{"formula": "AlN(10-10) (clean surface)", "case": "N atom (bonded to 2 C and Si, and to Al of the surface; one of 2 alike) of intact adsorbed SiH(NMe2)3, coverage 1.08 per nm²", "xc": "r²SCAN+rVV10", "remark": "at best metastable, as a reacted form is lower", "shortest N-C bond distance [Å]": 1.49, "d_max(N–C) [Å]": 1.50, "d_N-Si [Å]": 1.80, "N–Al bond length to the surface [Å]": 2.11, "height along the surface normal, measured from the adsorbate-free slab's topmost heavy atom [Å]": 2.1}
{"formula": "krypton–tellurium neutral-atom pair in isolation", "case": "lowest electronic state found, head-on collision, by centre-of-mass energy", "xc": "scalar-relativistic Hartree-Fock", "remark": "not checked against measurements", "r_min at 1000 eV [Å]": 0.691, "r_min at 3000 eV [Å]": 0.4838}
{"formula": "bare W(110)", "case": "tetrakis(dimethylamido)hafnium adsorbed, 1.13 nm² cell", "xc": "transition-state theory on optB88-vdW//r²SCAN+rVV10", "remark": "not checked against measurements", "Arrhenius parameter E_a of molecular desorption at 250 °C [eV]": 3.34, "common logarithm of k_des in s⁻¹ for the molecularly adsorbed species leaving intact at 150 °C": -15.9, "common logarithm of k_des in s⁻¹ for the molecularly adsorbed species leaving intact at 250 °C": -8.3, "common logarithm of k_des in s⁻¹ for the molecularly adsorbed species leaving intact at 350 °C": -3.2, "common logarithm of k_des in s⁻¹ for the molecularly adsorbed species leaving intact at 450 °C": 0.5}
{"formula": "dissociation step cyclo[CH2CH2CHCHCH]_ads → CpH_ads + H_ads on the RuAl(100) slab terminated by Al", "xc": "r²SCAN+rVV10//rev-vdW-DF2", "remark": "the same calculation in rev-vdW-DF2 missed its lab check", "intrinsic activation energy of the surface step, from the adsorbed reactant [eV]": 1.17}
{"formula": "elemental silicon-I", "case": "Au_i center, in the lowest form on its migration path", "xc": "r2SCAN", "remark": "this method missed its lab check", "relaxation volume ΔV_rel of the +1 charge state, Fermi energy at the valence band edge [Å³]": 18.6, "relaxation volume for q = +1, E_F at the CBM [Å³]": 15.8}
{"formula": "polar orthorhombic Hf0.5Zr0.5O2 (space group 29) with cation-site Ca at 3.12% and compensating O vacancies on 1.56% of the O sublattice", "case": "(001) film at -1% biaxial strain, one quasi-random Zr16Hf15CaO63 cell, uniform polarization reversal through the tetragonal structure", "xc": "PBEsol", "remark": "not checked against measurements", "energy barrier for polarization reversal [meV per formula unit]": 47.6, "reaction energy of polarization switching, E_final − E_initial, without dopant rearrangement [meV per formula unit]": 17.6, "P_s = ΔP/2 along the c axis [μC/cm²]": 52.3}
{"formula": "beta-Si3N4 (0001) surface, 6.0 NH2/nm² + 6.0 NH/nm²", "case": "reaction N-H* + SiH3(NiPr2) → N-SiH3* + HNiPr2 (first ligand exchange), 1.50 nm² cell", "xc": "r²SCAN+rVV10", "d(Si-N) of the new bond, product [Å]": 1.71}
{"formula": "gas-phase reaction Al(CH3CH(CH2)CH3)2Cl → AlH(CH3CH(CH2)CH3)Cl + CH3C(CH2)CH3", "xc": "optB88-vdW//PBE0-D3(BJ)", "remark": "the same calculation in ωB97M-V missed its lab check on main-group barriers; the saddle lies below the separated products", "ΔH‡(298 K), single step [kJ mol⁻¹]": 90.9}
{"formula": "atomic F adsorbed on Cu(100), with half a layer of Cl in fourfold hollows (c(2×2))", "case": "coverage 0.99 per nm²", "xc": "vdW-DF2", "remark": "not checked against measurements", "adsorption energy E_ads (negative = exothermic) [eV]": -3.23, "adsorption energy relative to ½ F2 [eV]": -2.32}
{"formula": "orthorhombic TiSi2 (titanium disilicide)", "sg": "Fddd", "case": "Ru_Si center, with a the shortest axis and c the longest", "xc": "r2SCAN", "remark": "not checked against measurements", "relative formation energy of Ru (most stable site = 0) under extreme Ti-rich conditions, at which a native defect forms at no energy cost [eV]": 0.07, "relative formation energy of Ru (most stable site = 0) under extreme Si-rich conditions, at which a native defect forms at no energy cost [eV]": 5.55, "relative formation energy of Ru (most stable site = 0) at chemical potentials midway between the two limits [eV]": 2.81}
{"formula": "the gas-phase protolysis NbI5 + HCl → NbClI4 + HI", "xc": "r²SCAN-D4//ωB97X-D3(BJ)", "remark": "the same calculation in ωB97M-V missed its lab check on activation energies", "Δ‡H at 298 K (singlet PES, referenced to separated reactants) [kJ mol⁻¹]": 9.1}
{"formula": "one additional H atom incorporated in an amorphous Ni50Zr50 matrix", "case": "mean over cells, without zero-point energy", "xc": "r2SCAN", "remark": "this method missed its lab check on diffusion barriers; the glass itself settled at a site, which makes this unsure; a learned potential made the glass", "solution energy per atom at the most stable site relative to H2 gas [eV]": -0.89}
{"formula": "AlMe2Cl adsorbed on bare α-Al2O3(1-102)", "case": "coverage 0.82 per nm², intact", "xc": "HSE06-D3//r²SCAN+rVV10", "remark": "not checked against measurements; counts from the monomer, though the vapour can be largely dimers", "adsorption energy E_ads (negative = exothermic) [eV]": -3.26}
{"formula": "rutile germanium(IV) oxide", "case": "H_i–V_Ge center, charge -2, spin 1/2, about Cs symmetry, nucleus: H with 1 O at 0.98 Å, part of the defect, 2.95 Å from the atom with the most spin", "xc": "HSE06", "A_iso(¹H) [MHz]": 0.02, "¹H anisotropic hyperfine constant b (A∥ = a + 2b) [MHz]": 2.48, "spin-up minus spin-down electron count in the atom's Voronoi cell [electrons]": 0.000}
{"formula": "O adatom layer on HfN(100) terminated by both Hf and N atoms", "case": "1.03 nm² cell", "xc": "rev-vdW-DF2", "remark": "the surface itself rearranges; at best metastable in rev-vdW-DF2; the program warned about an electronic state; may be far too high, as forms that rebuild the surface were set aside", "work function at an adsorbate density of 5.8 nm⁻² [eV]": 4.95, "q_Bader per adsorbate (average, 5.8 nm⁻²) [e]": -1.17, "work function at an adsorbate density of 6.8 nm⁻² [eV]": 5.00, "q_Bader per adsorbate (average, 6.8 nm⁻²) [e]": -1.13}
{"formula": "gas-phase reaction AsCl3 + NH3 → AsCl2(NH2) + HCl", "xc": "PBE0-D3(BJ)", "magnitude of the imaginary vibrational frequency at the first-order saddle point [cm⁻¹]": 577, "R_TS(N-H) for bond breaking [Å]": 1.309, "R_TS(As-Cl) for bond breaking [Å]": 3.121, "internuclear distance of the partially formed Cl-H bond in the activated complex [Å]": 1.520, "internuclear distance of the partially formed As-N bond in the activated complex [Å]": 1.914}